[DFT-r2SCAN] interstitial metal atom, Sc, in a-SiN:H with hydrogen concentration of 20 at.%, q = +3, average of the lowest-energy sites of the cells (remark: the glass is a bond-switching model): Bader partial charge of scandium = 2.02 e, total magnetisation = 0.0 Bohr magnetons
[DFT-r2SCAN] wurtzite AlN, scandium–calcium complex (ScAl–CaAl), charge -1, atom: Sc with 5 N at 2.00 to 2.89 Å, part of the defect: ground-state Bader charge of Sc = 1.82 e
[DFT-r2SCAN] 4H-SiC (#186), hydrogen–scandium complex (H_i–Sc_Si), 4H polytype, charge 0, on the Si site with 4 C at 1.88 to 1.89 Å, atom: Sc with 4 C at 2.10 to 2.16 Å, part of the defect: ground-state Bader charge of Sc = 1.73 e
[DFT-r2SCAN] TiSi2 (#63), scandium on the titanium site (ScTi): partial charge on scandium from Bader analysis = 1.36 e, magnetic moment on the Sc atom = 0 Bohr magnetons, relaxation volume ΔV_rel = 6.2 Å^3, shortest Sc-Si interatomic distance = 2.62 Å, shortest Sc-Ti interatomic distance = 3.29 Å
[DFT-r2SCAN] RhSi (#62), scandium on the rhodium site (ScRh): partial charge on scandium from Bader analysis = 1.53 e, magnetic moment on the Sc atom = 0 Bohr magnetons, relaxation volume ΔV_rel = 8.5 Å^3, shortest Sc-Si interatomic distance = 2.59 Å, shortest Sc-Rh interatomic distance = 2.81 Å